Task: estimate the PBEsol on HSE06 geometries result for the O–O complex (O$_\text{N}$–O$_\text{N}$) in hexagonal boron nitride (at the measured lattice, charge +1, spin 1/2, about Cs symmetry, nucleus: B with 1 N at 1.46 Å and 2 O at 1.56 Å, with the most spin).
Answer: isotropic component of the boron-11 hyperfine interaction 481 MHz, axial part b of the boron-11 hyperfine tensor (where A∥ = a + 2b) 35.4 MHz, C$_Q$(¹¹B) -2.47 MHz and local spin population from Voronoi analysis 0.638 electrons